Computed values

* trigonal ordered In₀.₅Ga₀.₅As in P3m1, No. 156, Asᵢ× center, vs. pure elements, 36 atoms/cell: DFT-LDA (remark: doubtful: it includes the strain energy of another functional's geometry) formation energy 1.98 eV
* rhombohedral NbTaLi₂O₆ in R3, No. 146, V_Li× center (site 2 of 2), vs. pure elements, 40 atoms/cell: DFT (PBEsol) (remark: doubtful: it includes the strain energy of another functional's geometry) formation energy 5.17 eV
* orthorhombic Zr₂TiHfO₈ in C222, No. 21, V_O× center (next to 1 Ti and 2 Zr), vs. pure elements, 36 atoms/cell: DFT (PBEsol) formation energy 5.97 eV
* monoclinic Ta₂ScLaO₈ in Cm, No. 8, V_O× center (site 1 of 8), vs. pure elements, 24 atoms/cell: DFT (PBE) formation energy 5.78 eV
* monoclinic Ti₅ZrN₆ in C2/m, No. 12, V_Ti× center (site 2 of 3), vs. pure elements, 36 atoms/cell: DFT (PBE) (remark: doubtful: it includes the strain energy of another functional's geometry) formation energy 3.44 eV
* TaNbW2Se8 in Pmm2, neutral Se vacancy (site 1 of 4), 24-atom cell, from the pure elements: rev-vdW-DF2 formation energy 2.50 eV
* monoclinic ScSb₃Te₆ in Cm, No. 8, V_Te× center (site 3 of 6), vs. pure elements, 30 atoms/cell: PBE+D3(BJ) formation energy 3.37 eV
* monoclinic ordered AlAs₀.₇₅Sb₀.₂₅ in Cm, No. 8, Sbᵢ× center, +1.2% biaxial strain in the (101̄0) plane of the ordered structure, 32-atom supercell, referenced to the pure elements: r2SCAN+D4 (remark: doubtful: it includes the strain energy of another functional's geometry) formation energy 3.71 eV
* monoclinic scandium aluminate in C2/m, No. 12, V_O× center (4-fold site), vs. pure elements, 30 atoms/cell: DFT (PBE) formation energy 6.50 eV
* ScInZr2N4 in R3m, neutral In-on-Zr antisite (site 1 of 2), 32-atom cell, from the pure elements: SevenNet-l3i5 (machine-learned potential) formation energy 4.96 eV
* rhombohedral ordered Sn₀.₂₅Si₀.₇₅ in R3, No. 146, V_Sn× center (site 3 of 3), 24-atom simulation cell, Si-rich chemical potentials: PET-OMAD-S (machine-learned potential) formation energy 2.90 eV
* fluorite-type CoSi2 in Fm-3m, neutral N interstitial, 24-atom cell, Si-rich: SevenNet-0 (machine-learned potential) formation energy 1.36 eV
* trigonal SnGe₂SeTe₂ in P3m1, No. 156, Ge_Se× center, vs. pure elements, 24 atoms/cell: PET-OMat-S (machine-learned potential) formation energy 1.72 eV
* matlockite-type bismuth oxybromide, V_Br× center, vs. pure elements, 24 atoms/cell: r2SCAN+D3(BJ) formation energy 3.51 eV
* trigonal ordered In₀.₅Ga₀.₅P in P3m1, No. 156, V_In× center, vs. pure elements, 36 atoms/cell: PET-OMat-S+D3(BJ) (machine-learned potential) formation energy 3.60 eV
* In3GaTe2Se2 in P3m1, neutral Se-on-Te antisite (next to 3 In), 32-atom cell, from the pure elements: SevenNet-l3i5+D3(BJ) (machine-learned potential) formation energy -0.53 eV